{"formula": "NbWCo10Pt2Al2", "sg": "Imm2", "xc": "DFT-r2SCAN", "magnetic moment [μB per atom]": 0.7}
{"formula": "GdPtSi", "sg": "I4₁md, tetragonal", "case": "(110) face, 11.6 Å thick film", "xc": "DFT-r2SCAN", "magnetic moment [μB per atom]": 2.4}
{"formula": "FeRh₂Al₈", "sg": "Immm, orthorhombic", "case": "(001) face, 5.3 Å thick film", "xc": "DFT-PBEsol", "remark": "not the ground state; doubtful", "magnetic moment [μB per atom]": 0.0}
{"formula": "PrCoGe3", "sg": "I4mm", "case": "(100) surface, 6.4 Å film", "xc": "DFT-PBEsol", "remark": "doubtful", "magnetic moment [μB per atom]": 0.4}
{"formula": "Rb₂ReBr₆", "sg": "Fm3̄m, cubic", "xc": "DFT (LDA)", "remark": "not the ground state", "magnetic moment [μB per atom]": 0.3}
{"formula": "WCo₈", "sg": "I4/mmm, tetragonal", "case": "(001) face, 5.2 Å thick film", "xc": "DFT-r2SCAN", "magnetic moment [μB per atom]": 1.4}
{"formula": "Ta5Fe", "sg": "C2/m", "xc": "HSE12s", "magnetic moment [μB per atom]": 0.3}
{"formula": "Tl2VF6", "sg": "Fm-3m", "xc": "SCAN", "magnetic moment [μB per atom]": 0.1}
{"formula": "MnPt4Fe2Co3", "sg": "P2/m", "xc": "DFT-r2SCAN", "magnetic moment [μB per atom]": 1.7}
{"formula": "Ba2CuF6", "sg": "Cmce", "xc": "DFT-r2SCAN", "magnetic moment [μB per atom]": 0.1}
{"formula": "Rh2Pd13", "sg": "P-1", "case": "(010) surface, 11.6 Å film", "xc": "DFT-PBEsol", "magnetic moment [μB per atom]": 0.0}
{"formula": "CeTeCl", "sg": "P4/nmm, tetragonal", "case": "(001) face, 8.1 Å thick film", "xc": "PBEsol+SOC", "magnetic moment [μB per atom]": 0.3}
{"formula": "Y2CoMnO6", "sg": "P21/c", "xc": "AM05", "magnetic moment [μB per atom]": 0.6}
{"formula": "Fe₆Co₂N", "sg": "I4/mmm, tetragonal", "xc": "DFT-r2SCAN", "magnetic moment [μB per atom]": 2.2}
{"formula": "RuCoCu₂", "sg": "P4/mmm, tetragonal", "xc": "DFT (LDA)", "magnetic moment [μB per atom]": 0.5}
{"formula": "MgVI₄", "sg": "P2/m, monoclinic", "xc": "MS1", "magnetic moment [μB per atom]": 0.5}
{"formula": "Ru₅Ir₆Co", "sg": "Immm, orthorhombic", "xc": "vdW-DF2", "magnetic moment [μB per atom]": 0.0}
{"formula": "Pt4NiCu5", "sg": "C2/m", "case": "(100) surface, 13.0 Å film", "xc": "optPBE-vdW", "magnetic moment [μB per atom]": 0.1}
{"formula": "ilmenite NiTiO₃", "sg": "R3̄, rhombohedral", "case": "(112̄0) face, 7.5 Å thick film", "xc": "HISS", "remark": "not the ground state", "magnetic moment [μB per atom]": 0.4}
{"formula": "BaLaCo₂O₅", "sg": "P4/mmm, tetragonal", "xc": "HSE03", "magnetic moment [μB per atom]": 0.8}
{"formula": "Rh6CoPt2", "sg": "C2/m", "case": "(100) surface, 16.2 Å film", "xc": "DFT-PBEsol", "magnetic moment [μB per atom]": 0.3}
{"formula": "Cu3Nb2O8", "sg": "P-1", "case": "(010) surface, 4.8 Å film", "xc": "DFT-PBEsol", "remark": "not the ground state", "magnetic moment [μB per atom]": 0.2}
{"formula": "NdOBr", "sg": "P4/nmm", "xc": "HISS", "magnetic moment [μB per atom]": 1.0}
{"formula": "Hf₂MnIr", "sg": "P4/mmm, tetragonal", "case": "(110) face, 11.2 Å thick film", "xc": "DFT (LDA)", "magnetic moment [μB per atom]": 0.3}
{"formula": "V2GeO6", "sg": "C2/m", "case": "(100) surface, 13.8 Å film", "xc": "DFT-HSE06", "magnetic moment [μB per atom]": 0.2}
{"formula": "Fe₂Al", "sg": "I4₁/amd, tetragonal", "case": "(001) face, 16.7 Å thick film", "xc": "DFT (LDA)", "magnetic moment [μB per atom]": 1.3}
{"formula": "CoCr₂Te₄", "sg": "C2/m, monoclinic", "case": "(001) face, 11.6 Å thick film", "xc": "r²SCAN+rVV10", "magnetic moment [μB per atom]": 1.1}
{"formula": "Fe4Pt2Pd3", "sg": "C2/m", "case": "(001) surface, 15.3 Å film", "xc": "HSE12s", "magnetic moment [μB per atom]": 1.7}
{"formula": "MgCoAs", "sg": "Pnma", "case": "(110) surface, 8.4 Å film", "xc": "r²SCAN+rVV10", "remark": "doubtful", "magnetic moment [μB per atom]": 0.3}
{"formula": "RuRh3", "case": "(100) film, about 8 Å thick, with Co for the outermost Ru", "xc": "AM05", "magnetic moment [μB per atom]": 0.3}
{"formula": "Mn3Ir", "sg": "Pm-3m", "case": "(111) surface, 8.2 Å film", "xc": "v2-sregTM", "remark": "doubtful: the cells may be in different spin or electronic states, so their differences needn't come from the stated change", "magnetic moment [μB per atom]": 0.1}
{"formula": "K3ReH6", "sg": "Fm-3m", "xc": "DFT-HSE06", "magnetic moment [μB per atom]": 0.2}